First-principles data

| formula | symmetry | case | functional | result |
|---|---|---|---|---|
| MgIn<sub>2</sub>Ga<sub>2</sub> | P4/mbm | (100) facet, film thickness 10.8 Å | WC | work function Φ 4.00 eV |
| potassium trifluorostannate(II) (KSnF<sub>3</sub>) | R-3 | - | HISS | computed smallest direct gap 5.599 eV |